Simulation summary

At the TASK level, an O vacancy near the Al$_2$O$_3$/In-terminated InAs(001) interface (0.4 Å into the amorphous Al2O3 from interface 1, the upper cation-terminated (001) face of InAs against Al2O3) (remark: one site in one model; shallow levels aren't counted; includes a wider rearrangement of the stack; a lower structure may be missing) shows a lowest-energy charge state with the Fermi level at the InAs valence band edge of 2 e and a lowest-energy charge state with the Fermi level at the InAs CBM of 0.00 e.